Simulation summary

Task: estimate the r2SCAN+D4 result for Al₇PSb₆ in I4̄m2.
Answer: hole effective mass mh* harmonically averaged over directions 0.227 m₀

Q: What does PBEsol give for CsNaMgSe₂ (cesium sodium magnesium selenide) in I4̄m2?
A: The hole effective mass mh* harmonically averaged over directions is 1.280 m₀, the Voigt–Reuss–Hill shear modulus is 11.48 GPa, the E_Hill is 29.04 GPa, the c11 is 45.92 GPa and the c12 is 12.13 GPa.

Task: estimate the revTPSS result for SrBa3S4 in P4/mmm.
Answer: hole effective mass mh* harmonically averaged over directions 0.589 m₀

Q: What does mBEEF give for Ga2TeS in R3m?
A: The hole effective mass mh* harmonically averaged over directions is 0.488 m₀.

Task: estimate the r²SCAN result for ordered Ga₂CS₀.₅Se₀.₅ in I4̄.
Answer: hole effective mass mh* harmonically averaged over directions 0.304 m₀, Voigt–Reuss–Hill shear modulus 67.61 GPa, E_Hill 168.3 GPa, c11 175.3 GPa and c12 72.54 GPa

Q: What does PBEsol give for Al8PAs7 in R3m?
A: The hole effective mass mh* harmonically averaged over directions is 0.261 m₀, the Voigt–Reuss–Hill shear modulus is 40.27 GPa, the E_Hill is 102.2 GPa, the c11 is 135.4 GPa and the c12 is 47.35 GPa.

Task: estimate the AM05+U result for Ca₂Zn₂Sb₂O in P6₃/mmc.
Answer: hole effective mass mh* harmonically averaged over directions 0.156 m₀

Task: estimate the rVV10 result for Zn4Se2STe in Pm (remark: doubtful).
Answer: hole effective mass mh* harmonically averaged over directions 0.308 m₀

Task: estimate the PBEsol result for LuAgS2 in C2.
Answer: hole effective mass mh* harmonically averaged over directions 0.590 m₀, Voigt–Reuss–Hill shear modulus 27.71 GPa, E_Hill 74.26 GPa, isotropic Poisson ratio (VRH) 0.340 and aggregate compressional wave velocity VP 4.022 km/s

Q: What does TASK give for Hf₂PbGeO₈ in Cmm2?
A: The hole effective mass mh* harmonically averaged over directions is 1.915 m₀.

Task: estimate the mBJ result for Rb2NaAlF6 in Fm-3m (on the lattice of K2NaAlF6) (remark: doubtful).
Answer: hole effective mass mh* harmonically averaged over directions 5.601 m₀

Q: What does r2SCAN+D4 give for Li₂CdCl₂Br₂ in Cmmm (remark: doubtful)?
A: The hole effective mass mh* harmonically averaged over directions is 0.759 m₀.

Q: What does r²SCAN give for Be₂PN₃ in Cmc2₁?
A: The hole effective mass mh* harmonically averaged over directions is 0.963 m₀.

Task: estimate the PBEsol result for RbLiHfF₆ (rubidium lithium hafnium fluoride) in P312 (remark: doubtful).
Answer: hole effective mass mh* harmonically averaged over directions 5.897 m₀

Task: estimate the r²SCAN result for CsNa₂P (cesium sodium phosphide) in Pmmn.
Answer: hole effective mass mh* harmonically averaged over directions 1.249 m₀

Q: What does PBEsol give for Ca₃BSbO₃ in P6₃/mmc?
A: The hole effective mass mh* harmonically averaged over directions is 0.595 m₀, the Voigt–Reuss–Hill shear modulus is 43.56 GPa, the E_Hill is 106.9 GPa, the c11 is 147.4 GPa and the c12 is 43.42 GPa.

Q: What does BEEF-vdW give for Pb₃SnTe₄ (lead tin telluride) in R3̄m (remark: doubtful)?
A: The hole effective mass mh* harmonically averaged over directions is 0.107 m₀.

Q: What does r²SCAN give for ordered Mg₀.₂₅Zn₀.₇₅S₀.₅Se₀.₂₅Te₀.₂₅ in Pm?
A: The hole effective mass mh* harmonically averaged over directions is 0.491 m₀, the max. Γ phonon freq. (computed cell) is 378.9 1/cm and the energy of mixing ΔE_mix (reference states: Zn₄S₂SeTe and Mg₄S₂SeTe, both in space group Pm) is 41.26 meV per atom.

Task: estimate the LDA result for Rb₂LaYTe₄ (rubidium lanthanum yttrium telluride) in P2/m.
Answer: hole effective mass mh* harmonically averaged over directions 0.379 m₀

Q: What does r2SCAN+rVV10 give for ordered Hg₀.₂₅Cd₀.₇₅S₀.₂₅Te₀.₇₅ in P3m1 (remark: doubtful: the gap is so narrow that the bands may be inverted)?
A: The hole effective mass mh* harmonically averaged over directions is 0.112 m₀.

Task: estimate the MS-B86bl result for Sr₃Sc₂O₆ (strontium scandium oxide) in I4/mmm.
Answer: hole effective mass mh* harmonically averaged over directions 1.286 m₀

Q: What does r²SCAN give for ordered Ba₀.₅Sr₀.₅Zn₂O₃ in C2/m (remark: doubtful)?
A: The hole effective mass mh* harmonically averaged over directions is 0.999 m₀.

Task: estimate the HSE06 result for Sc₂BiAsO₆ in R3m (remark: doubtful).
Answer: hole effective mass mh* harmonically averaged over directions 1.720 m₀

Task: estimate the PBEsol result for K₃Sc₃Te₅Se in Cm.
Answer: hole effective mass mh* harmonically averaged over directions 0.285 m₀, Voigt–Reuss–Hill shear modulus 20.63 GPa, E_Hill 51.45 GPa, max. Γ phonon freq. (computed cell) 244.1 1/cm, energy of mixing ΔE_mix (reference states: KScSe₂ and KScTe₂, both in space group R3̄m) 7.758 meV per atom and isotropic Poisson ratio (VRH) 0.247

Task: estimate the TPSS result for BaSeI in Immm (remark: doubtful).
Answer: hole effective mass mh* harmonically averaged over directions 2.444 m₀

Q: What does r²SCAN give for ordered Cd₀.₂₅Mg₀.₇₅O in Cmmm (remark: doubtful)?
A: The hole effective mass mh* harmonically averaged over directions is 1.371 m₀.

Task: estimate the rMS-RPBEl result for InAl₅P₄As₂ in P3m1.
Answer: hole effective mass mh* harmonically averaged over directions 0.298 m₀

Task: estimate the LDA result for Li₂Ba₂ZrS₅ (lithium barium zirconium sulfide) in C2/m.
Answer: hole effective mass mh* harmonically averaged over directions 0.640 m₀

Task: estimate the r2SCAN+rVV10 result for ordered Al₀.₅In₀.₅OCl in Pmm2.
Answer: hole effective mass mh* harmonically averaged over directions 1.648 m₀

Q: What does r²SCAN give for HgIn₂TeSe₃ in Cm (remark: doubtful)?
A: The hole effective mass mh* harmonically averaged over directions is 0.269 m₀.

Q: What does PBEsol give for NaLi5Cl3Br3 in P1 (remark: doubtful)?
A: The hole effective mass mh* harmonically averaged over directions is 1.768 m₀.

Q: What does r²SCAN give for NaGeP in P63mc?
A: The hole effective mass mh* harmonically averaged over directions is 0.437 m₀.